- zirconium disulfide (space group P4₂/nmc): GW (G0W0@PBE) calculated minimum vertical band gap 1.618 eV